With r2SCAN meta-GGA, we obtain for Zn2Al intermetallic in P-3m1, #164 a magnetization M of 0.00 μB per atom.

Calculations on the radium actinium sulfide RaAcS2 in I41/amd, #141 with r2SCAN meta-GGA yield a shear modulus of elasticity of 30 GPa and a Young's modulus E of 76 GPa.

Calculations on the copper niobium oxide Cu3Nb4O14 in P21/c, #14 with r2SCAN meta-GGA yield a ΔEf of -2.07 eV per atom.

With r2SCAN meta-GGA, we obtain for a (201) slab of LiBaCaNbO5 in P4/nmm, #129 an E_surf of 0.68 J/m^2.